Simulation summary

rVV10 gives hexagonal Hf3Zr3FeSe2 in P-62m ((1+1) SL) a density of states within about 0.4 eV of the Fermi level of 0.791 states/eV per atom.

PET-OMat-S (machine-learned potential) predicts that tetragonal Sr4RhAu in P4/mmm ((1+1) SL) has a bulk modulus of 28 GPa.